{"compound": "D022 Pd3Ta", "system": "In-on-Pd substitution (In_Pd) (site 1 of 2), 1 out of 27", "method": "HSE", "ΔE_sub [eV]": 0.76}
{"compound": "stannite copper zinc tin sulfide", "system": "Cr-on-Zn substitution (Cr_Zn), 1 out of 5", "method": "GGA-PBEsol", "ΔE_sub [eV]": 1.29}